{"formula": "α-quartz silica", "sg": "P3₂21, no. 154", "case": "complex formed by Al at the Si position and interstitial H (Al_Si–Hᵢ), most favourable atomic arrangement for each defect charge", "xc": "DFT-HSE06", "remark": "the supercell may bias an open shell's anisotropy; not checked against measurements", "lowest diagonal component of the elastic dipole tensor in its principal axes, for charge state +1 and a Fermi level at the valence band edge (positive if it swells the crystal) [eV]": -2.1, "elastic dipole P_mid (intermediate eigenvalue, positive for outward expansion of the crystal), charge +1, EF = VBM [eV]": 3.5, "largest eigenvalue of the defect force-dipole tensor at charge +1, with the Fermi level at the valence band edge (positive when the defect expands the lattice) [eV]": 6.3}